Calculated properties

L10 NiPd(110) surface, 7.7 Å thick film; PBE; γ_surf 1.70 J/m2
Ba2SnO4 (I4/mmm), (001) surface, 20.2 Å film; PBE; γ_surf 0.46 J/m2
NbSiAs(100) surface (P4/nmm, #129), 7.0 Å thick film; PBEsol; γ_surf 2.12 J/m2
BaAgBi(11-20) surface (P6₃/mmc, #194), 4.9 Å thick film; PBE (remark: doubtful: it includes the strain energy of another functional's geometry); γ_surf 0.51 J/m2
Nb₂VCN₂(110) surface (I4/mmm, #139), 8.6 Å thick film; r2SCAN; γ_surf 1.41 J/m2
B20 cobalt monosilicide(001) surface, 4.4 Å thick film; PW91 (remark: doubtful: it includes the strain energy of another functional's geometry); γ_surf 1.80 J/m2
HZO(010) surface (Pmmn, #59), 5.4 Å thick film; SevenNet-l3i5 (machine-learned potential); γ_surf 1.61 J/m2
HgZnS₂(11-20) surface (R3m, #160), 4.0 Å thick film; r2SCAN; γ_surf 0.26 J/m2